DFT results

ZrS$_{2}$/MoSeTe bilayer by r2SCAN+rVV10 (remark: unreliable, as it has next to no gap) -> binding energy 16.2 meV/Å², spacing 3.57 Å, interface dipole 0.458 eV
Bi$_{2}$Te$_{3}$/PbBi$_{2}$Te$_{4}$ bilayer by r2SCAN+rVV10 -> binding energy 14.0 meV/Å², spacing 3.57 Å, interface dipole 0.0146 eV
BiClTe/BiOI bilayer by r2SCAN+rVV10 -> binding energy 11.0 meV/Å², spacing 3.79 Å, interface dipole 0.0865 eV
CH on ZrNI by r2SCAN+rVV10 -> binding energy 14.0 meV/Å², spacing 2.95 Å, interface dipole -0.00837 eV
AlOCl/MoSi$_{2}$N$_{4}$ bilayer by r2SCAN+rVV10 -> binding energy 15.2 meV/Å², spacing 3.26 Å, interface dipole -0.0260 eV
HfSSe/MoSeTe bilayer by r2SCAN+rVV10 (remark: unreliable, as it has next to no gap) -> binding energy 15.8 meV/Å², spacing 3.67 Å, interface dipole 0.156 eV
AlOCl/ZrS$_{2}$ bilayer by r2SCAN+rVV10 -> binding energy 11.4 meV/Å², spacing 3.34 Å, interface dipole -0.0809 eV
PtTeS/ZrNBr bilayer by r2SCAN+rVV10 -> binding energy 13.8 meV/Å², spacing 3.41 Å, interface dipole 0.144 eV
CaFI/WSi$_{2}$N$_{4}$ bilayer by r2SCAN+rVV10 -> binding energy 14.2 meV/Å², spacing 3.57 Å, interface dipole 0.0433 eV
HfNCl/WSi$_{2}$N$_{4}$ bilayer by r2SCAN+rVV10 -> binding energy 17.7 meV/Å², spacing 3.24 Å, interface dipole -0.00675 eV
AlOCl/WSTe bilayer by r2SCAN+rVV10 -> binding energy 13.2 meV/Å², spacing 3.68 Å, interface dipole -0.107 eV
SnO/ZrNCl bilayer by r2SCAN+rVV10 -> binding energy 10.1 meV/Å², spacing 3.84 Å, interface dipole 0.0550 eV
WSe$_{2}$/SnSe$_{2}$ bilayer by r2SCAN+rVV10 -> binding energy 15.0 meV/Å², spacing 3.52 Å, interface dipole -0.0528 eV
CdBr$_{2}$/HfNI bilayer by r2SCAN+rVV10 -> binding energy 11.9 meV/Å², spacing 3.66 Å, interface dipole -0.00763 eV
WSSe/MgPSe$_{3}$ bilayer by r2SCAN+rVV10 -> binding energy 14.5 meV/Å², spacing 3.54 Å, interface dipole 0.0263 eV
MoSSe/PtSe$_{2}$ bilayer by r2SCAN+rVV10 -> binding energy 16.1 meV/Å², spacing 3.51 Å, interface dipole -0.0773 eV
CF/PdSe$_{2}$ bilayer by r2SCAN+rVV10 -> binding energy 12.1 meV/Å², spacing 3.01 Å, interface dipole -0.0262 eV
ZrSe2 on WSSe by r2SCAN+rVV10 -> binding energy 15.8 meV/Å², spacing 3.48 Å, interface dipole 0.113 eV
PtTe$_{2}$/MgAl$_{2}$S$_{4}$ bilayer by r2SCAN+rVV10 -> binding energy 12.7 meV/Å², spacing 3.63 Å, interface dipole 0.165 eV
Mo$_{0.25}$W$_{0.75}$Te$_{2}$/MoS$_{2}$ bilayer by r2SCAN+rVV10 -> binding energy 17.7 meV/Å², spacing 3.63 Å, interface dipole -0.110 eV
HfS$_{2}$/SnS bilayer by r2SCAN+rVV10 -> binding energy 17.0 meV/Å², spacing 3.27 Å, interface dipole 0.299 eV
PtS$_{2}$/PtSeS bilayer by r2SCAN+rVV10 -> binding energy 14.9 meV/Å², spacing 3.31 Å, interface dipole -0.0274 eV
Mg(OH)$_{2}$/WTeS bilayer by r2SCAN+rVV10 -> binding energy 15.1 meV/Å², spacing 2.36 Å, interface dipole -0.209 eV
BiOI on SnSb2Te4 by r2SCAN+rVV10 -> binding energy 12.7 meV/Å², spacing 3.73 Å
PtSe$_{2}$/MoS$_{2}$ bilayer by r2SCAN+rVV10 -> binding energy 16.0 meV/Å², spacing 3.45 Å, interface dipole -0.0319 eV
HfS3 on HfNCl by r2SCAN+rVV10 -> binding energy 14.8 meV/Å², spacing 3.36 Å, interface dipole 0.0416 eV
Mo$_{0.5}$W$_{0.5}$Se$_{2}$/WSeTe bilayer by r2SCAN+rVV10 -> binding energy 17.8 meV/Å², spacing 3.75 Å, interface dipole 0.0934 eV
HgI2 on PbBi2Te4 by r2SCAN+rVV10 -> binding energy 10.1 meV/Å², spacing 3.65 Å, interface dipole 0.00420 eV
GeBi$_{2}$Te$_{4}$/MoSe$_{2}$ bilayer by r2SCAN+rVV10 -> binding energy 15.6 meV/Å², spacing 3.58 Å, interface dipole -0.0263 eV
ZrS$_{2}$/Mo$_{0.25}$W$_{0.75}$Te$_{2}$ bilayer by r2SCAN+rVV10 (remark: unreliable, as it has next to no gap) -> binding energy 15.9 meV/Å², spacing 3.58 Å, interface dipole 0.305 eV
WSi2N4 on GaGeTe by r2SCAN+rVV10 -> binding energy 16.8 meV/Å², spacing 3.62 Å, interface dipole -0.105 eV
MgI$_{2}$/BiOI bilayer by r2SCAN+rVV10 -> binding energy 9.78 meV/Å², spacing 3.84 Å, interface dipole 0.119 eV